Formula  Case  Method  Remark  (+1/0) charge transition level above the a-InGaZnO4 VBM [eV]
near-interfacial V_O defect with one S atom added, a-SiO2 on a-InGaZnO4, model #2  distance from interface 1 into the amorphous SiO2: 5.7 Å  HISS  one site in one model; the same calculation in HSE06 missed its lab check  1.11